Formula, Symmetry, Method, Highest magnetic moment on any atom [μ_B], Magnetisation μ0M [T], Energy gain of the FM state over the most stable alternative spin configuration [meV per magnetic atom]
KMnO₂, No. 11, r2SCAN+rVV10, 3.13, 0.00, -81